| formula | symmetry | method | V/N [Å³ per atom] |
|---|---|---|---|
| Sn2GeSe3 | P3m1, no. 156 | DFT (LDA) | 24 |